| compound | symmetry | method | average volume of yttrium atoms by Bader partitioning [Å^3] | average volume of zirconium atoms by Bader partitioning [Å^3] | average volume of cobalt atoms by Bader partitioning [Å^3] |
|---|---|---|---|---|---|
| Co9Y2Zr | R-3m | DFT-r2SCAN | 14.2 | 14.6 | 14.1 |